{"compound": "Ba(O2)3", "space_group": "C2/c", "method": "r2SCAN", "magnetic moment per atom [μB/atom]": 0.57}
{"compound": "tetragonal CaF2", "space_group": "I4_1/amd", "method": "diffusion Monte Carlo on cohesion (with LDA's fixed nodes)", "E_coh (DMC) [eV/atom]": 5.37, "experiment": "CaF2 (Fm-3m): cohesive energy = 370.6 kcal/mol (experimental atomization energy per formula unit)"}